With HSE06 on r²SCAN+rVV10 geometries, we obtain for substitutional lanthanum at the Hf site in the 180° polarization domain wall lying on (100) in Pca2_1 HfO$_{2}$ (with the tetragonal pattern reversed and the polar layers in register, charge -1, defect at (0, 0, 0) of the non-polar parent's cell, one defect per 51 Å² of wall, wall moving with oxygen crossing the cation plane) (remark: not checked against measurements) a domain-wall motion barrier without the defect, for the same wall area of 0.097 eV.

With transition-state theory on optB88-vdW//r²SCAN+rVV10, we obtain for tetrakis(dimethylamido)hafnium adsorbed on a full inhibitor layer of (dimethylamino)trimethylsilane (bound by SiMe3(NMe2) + H* → SiC3H9* + C2H7N; 2.5 per nm²), less one molecule per cell, on amorphous HfO2 with 6.7 OH per nm² (1.19 nm² cell) (remark: not checked against measurements; one patch of a glass that a learned potential made; with estimated vibrations) an activation energy for molecular desorption from the Arrhenius equation at 250 °C of 1.21 eV, a 150 °C rate constant for desorption as the intact molecule, as log10(k/s⁻¹) of 4.6, a 250 °C rate constant for desorption as the intact molecule, as log10(k/s⁻¹) of 7.4 and a 350 °C rate constant for desorption as the intact molecule, as log10(k/s⁻¹) of 9.3.

With rev-vdW-DF2//r²SCAN+rVV10, we obtain for the reaction Ga(CH3)3(g) → Ga(CH3)2* + CH3* (dissociative adsorption) at two bonded surface atoms (bare Ge and bare Ge) on Ge(110) surface with all other surface sites capped by H (in-plane supercell area 1.36 nm²) (remark: not checked against measurements) an adsorption energy before reaction, E(adsorbed) − E(separated) of -0.51 eV and a reaction energy from separated reactants to product of -1.70 eV.

With RPBE//rev-vdW-DF2, we obtain for CFO* → CO* + F* on Ir(111) an E$_{TS}$ − E$_{IS}$, with the adsorbed reactant as initial state of 0.18 eV.

Calculations on KAu$_{4}$Sn$_{2}$ (I$\bar{4}$c2) (DFT-r2SCAN optimised crystal structure) with DFT (PBEsol) yield a ⟨v$_{F}$⟩ of 7.78 ×10⁵ m/s.

With r2SCAN meta-GGA, we obtain for an O atom (bonded to 1 Ga and 3 Zn; 3.23 Å from the defect) at interstitial H (charge -1; as a hydroxyl; nearest metals Ga at 2.5 Å, Ga at 2.6 Å, Zn at 2.6 Å, Ga at 2.8 Å and Zn at 2.9 Å) in amorphous InGaZnO4 (cooled at 270 K/ps) (remark: such values missed their lab check; a learned potential made the glass; it may ionize in a larger cell; metals trap two of the electrons, and in HSE06 such forms are almost never as stable as charge +1) a ¹⁷O quadrupolar coupling constant C_Q of 3.18 MHz and an asymmetry parameter of the nuclear quadrupole interaction of 0.23.

With r²SCAN+rVV10//rev-vdW-DF2, we obtain for SiH$_{3}$SiH$_{2}$SiH$_{2}$* → SiH$_{2}$SiH$_{2}$* + SiH$_{3}$* on Si-terminated RhSi(011) (MnP-type, b < a < c) (remark: the same calculation in rev-vdW-DF2 missed its lab check) an E$_{TS}$ − E$_{IS}$, with the adsorbed reactant as initial state of 0.68 eV.

With RPBE, we obtain for the jump of one solute Ti atom into a neighboring Nb vacancy in Nb (Im-3m) (2.86 Å jump with fractional vector 0.5, 0.5, 0.5) (remark: not checked against measurements) an activation barrier for the jump of 0.52 eV.

With r2SCAN meta-GGA, we obtain for missing O atom with 2 H atoms added, near the boundary of amorphous Al$_{2}$O$_{3}$ on amorphous InGa$_{3}$Zn$_{2}$O$_{8}$ (5.2 angstroms inside the Al$_{2}$O$_{3}$ (amorphous) from interface 1) (remark: one site in one model; not checked against measurements) a total detachment energy of 2 H to free atoms at unchanged charge state +1 of 3.97 eV and a total detachment energy of 2 H to free atoms at unchanged charge state 0 of 5.56 eV.

With HSE06 on r²SCAN+rVV10 geometries, we obtain for the 180° polarization domain wall on the (010) plane of orthorhombic Zr$_{0.821}$Ti$_{0.179}$O$_{2}$ (space group No. 29, Pca2_1) (tetragonal mode changing sign across the wall, no offset between polar layers, locally Pbca, one random occupation of a 168-site cell) (remark: not checked against measurements) an areal energy density of the domain wall of 44 mJ/m² and a mean barrier for the wall to move one step, held flat (with oxygen crossing the cation plane) of 255 mJ/m².

With HSE06 hybrid DFT, we obtain for an aluminum-on-silicon substitution next to a vacant carbon site (Al$_{\mathrm{Si}}$–Va$_{\mathrm{C}}$) in 4H-SiC (4H polytype, charge -2, spin 1/2, on the hexagonal site of Si and the quasi-cubic site of C, about Cs symmetry, nucleus: C with 4 Si at 1.89 to 1.90 Å, 4.82 Å from the atom with the most spin, mean of 2 alike) a smallest-magnitude principal component of the carbon-13 HFC tensor of 2.46 MHz, a middle principal component of the carbon-13 HFC tensor (ordered by magnitude) of 2.50 MHz, an A(¹³C) principal value (largest in magnitude) of 3.34 MHz and a core-polarization contribution to the ¹³C isotropic hyperfine coupling constant of -0.19 MHz.

Calculations on the protonolysis channel of the gas-phase IrF$_{6}$ + (CH$_{3}$)$_{3}$CNH$_{2}$ reaction leading to Ir((CH$_{3}$)$_{3}$CNH)F$_{5}$ + HF with PW6B95-D3(BJ)//ωB97X-D3(BJ) (remark: the same calculation in ωB97M-V missed its lab check on activation energies; strong spin-orbit coupling is left out) yield a ΔH‡(298 K) relative to separated reactants on the doublet surface of 34.8 kJ/mol.

Calculations on the reaction Si-N + H2O → Si-OH + H-N of one molecule with one Si-N bond in amorphous hydrogenated silicon nitride (SiN:H) with 20 atomic percent hydrogen (simulation cell Si$_{44}$N$_{62}$H$_{26}$) (representative scissile bond of 1.76 Å, attacked Si center 4-fold coordinated by N, departing N 3-fold by Si, angled 120° and 122° from that bond) with r²SCAN+rVV10 (remark: the glass is a bond-switching model; other bonds change too; the attacked bond doesn't fully break) yield a ZPE(products) − ZPE(free reactant molecule) − ZPE(empty glass) of 0.16 eV.

Calculations on perovskite SrTiO$_{3}$ with 1 Sr replaced by La and 1 Ti by Al in a supercell of 4 formula units (lowest arrangement found, (111) film at 0% biaxial strain, space group P1, pseudocubic axes a ≤ b ≤ c) with r²SCAN+rVV10 (remark: this method missed its lab check; functionals disagree on how polar it is; for one orientation of the dopants; r2SCAN+rVV10 missed a lab check of how strain shifts anatase's soft mode; omits the quantum motion that keeps real SrTiO3 non-polar) yield a soft phonon frequency for polarization along a of 88 cm^-1, a frequency of the soft mode polarized along b of 35 cm^-1, a soft-mode frequency along the c axis of 169 cm^-1, a fractional soft-mode contribution to ε$_{ion}$ along a of 0.12, a Δε$_{soft}$/ε$_{ion}$ along b of 0.24 and a fraction of the c-axis ionic permittivity due to the soft mode of 0.53.

Calculations on the etch step (*Si)3Si• + HCl(g) → (*Si)3SiCl + H(g) (the dangling bond taking Cl from HCl) on Si(111) with one F bonded to every outermost Si atom (1.15 nm² slab cell) with RPBE//r²SCAN+rVV10 (remark: r2SCAN+rVV10 missed its lab check on barriers; semilocal DFT tends to lower or remove radicals' barriers) yield an activation energy E$_{a}$, referenced to the adsorbed state of 0.91 eV, a TS energy relative to separated reactants of 0.93 eV and a reverse barrier height referenced to the adsorbed products of 0.22 eV.

With optB88-vdW//rev-vdW-DF2, we obtain for the reaction Mo((CH3)3CN)2(N(CH3)2)2* → Mo((CH3)3CN)2(CH3NCH2)(N(CH3)2)* + H* on Mo(110) precovered with 3.4 C2H5 per nm² (slab cell with a surface area of 1.75 nm²) (remark: the same calculation in rev-vdW-DF2 missed its lab check on clean surfaces' barriers; the layer rearranges into a higher form than its reference, and a lower one may exist) an E$_{TS}$ − E$_{IS}$, with the adsorbed reactant as initial state of 0.56 eV, an E$_{TS}$ relative to the gas-phase reactant of -2.02 eV and a transition-state energy relative to that on the clean surface, both referenced to the gas phase of 2.17 eV.

With transition-state theory on rev-vdW-DF2//r²SCAN+rVV10, we obtain for tetrakis(dimethylamido)hafnium adsorbed on a full inhibitor layer of aniline (bound by aniline → C6H6N* + ½ H2; 4.3 per nm²), less one molecule per cell, on clean (110)-oriented NiAl surface (surface cell area 0.92 nm², p = 10 Pa) (remark: not checked against measurements; crowded by its periodic images; with estimated vibrations) a log10 θ$_{eq}$ of the intact molecule at 250 °C, neglecting reactions of -9.1.

With optB88-vdW//rev-vdW-DF2, we obtain for the reaction MoNBr3* + H* → MoNBr2* + HBr* on Mo/N-terminated β-Mo2N(001) (remark: this method puts whole depositions too far uphill) a reaction energy E$_{rxn}$, non-interacting separate adsorbates of 2.11 eV.

With harmonic transition-state theory on RPBE//rev-vdW-DF2, we obtain for the reaction AlCpCl2* → AlCl2* + (Cp)* on Al-terminated Al3Ta(110) (remark: the saddle has no imaginary mode on a rigid slab) a lg(k$_{fwd}$/s⁻¹) at 200 °C of 6.7, a lg(k$_{fwd}$/s⁻¹) at 300 °C of 7.8, a lg(k$_{fwd}$/s⁻¹) at 400 °C of 8.5, a log₁₀(k_−1/s⁻¹), reverse step, per site with θ = 1 for each reacting adsorbate, T = 300 °C of 8.8 and a base-10 logarithm of the reactive sticking coefficient at 300 °C of -0.6.

Calculations on Ca/Hf co-substituted wurtzite AlN with cation-site fractions of 12.5% Ca and 12.5% Hf (unstressed single-domain crystal, disorder represented by a single Al$_{36}$Ca$_{6}$Hf$_{6}$N$_{48}$ quasirandom cell) with DFT-LDA (remark: the same calculation in r2SCAN+rVV10 missed its lab check) yield a d33 piezoelectric coefficient of 16.1 pm/V, a d31 piezoelectric coefficient of -6.2 pm/V, a d15 piezoelectric coefficient of -3.5 pm/V and an effective d33,f of a film clamped by its substrate, along c of 9.48 pm/V.

With rev-vdW-DF2, we obtain for WCl$_{3}$ (R$\bar{3}$) (remark: not checked against measurements; has imaginary modes; open d shells are described poorly without a U) a formation energy of -1.0 eV per atom.

With HSE06 on r²SCAN geometries, we obtain for an O atom (bonded to 1 Ga and 3 Zn; 3.25 Å from the defect) at interstitial H (charge -1; as a hydroxyl; nearest metals Ga at 2.4 Å, Zn at 2.5 Å, Zn at 2.5 Å, Zn at 2.6 Å and Zn at 3.0 Å) in amorphous gallium-zinc oxide (1:2 Ga:Zn) (remark: such values missed their lab check; a learned potential made the glass; it may ionize in a larger cell; metals trap two of the electrons, and in HSE06 such forms are almost never as stable as charge +1) a ¹⁷O quadrupolar coupling constant C_Q of 2.08 MHz.

With HSE06 hybrid DFT, we obtain for a molybdenum-on-aluminum substitution (Mo$_{\mathrm{Al}}$) in Al$_{7}$BN$_{8}$ (Cm) (ordered alloy, Wyckoff position 4b, coordinated by 4 N at an average distance of 1.90 Å) a d$_{min}$(Mo–N), q = -3 of 2.12 angstrom and a Mo off-site displacement, q = -3 of 0.33 angstrom.

With LDA on r²SCAN+rVV10 geometries, we obtain for a complex of one Hf-site Al dopant and one O vacancy at the (011)-oriented head-to-tail 90° domain wall of polar orthorhombic HfO$_{2}$ (Pca21) (a twin that exchanges b and c, by the operation (a,c,b), charge +1, defect at (0, 0, 0) and (0.25, -0.25, -0.25) of the non-polar parent's cell, 3-fold O site, one defect per 74 Å² of wall, wall moving with oxygen staying in its cation tetrahedron) (remark: not checked against measurements) a domain-wall motion barrier without the defect, for the same wall area of 0.088 eV.